Formula	Space group	System	Functional	Remark	Result
CaCo2SiGe	I4mm	neutral calcium-site vacancy, cell size N_atoms = 25	HSE06 hybrid DFT	-	density of states N(E) averaged over approximately EF ± 0.4 eV 0.299 states/eV per atom
In2Ga2N3As	P3m1	germanium dopant on an arsenic site, substitution level 1/4	GGA-PBEsol	-	density of states N(E) averaged over approximately EF ± 0.4 eV 0.101 states/eV per atom
calcium metavanadate (CaV2O6)	C2/c	(010) slab, film 9.8 angstroms in thickness	WC	doubtful: it includes the strain energy of another functional's geometry	specific surface energy 0.50 J/m²
GaAl2N2P	P3m1	carbon dopant on a nitrogen site (site 1 of 4), x_C = 6.25%	GGA-PBEsol	-	density of states N(E) averaged over approximately EF ± 0.4 eV 0.065 states/eV per atom